Calculated properties

With r2SCAN, we obtain for BaGa2Ni (R-3m) a bulk modulus K of 60 GPa. Calculations on rocksalt thorium monocarbide (Fm-3m) with r2SCAN yield a bulk modulus K of 139 GPa. Experimentally, it has a bulk modulus of 109 GPa.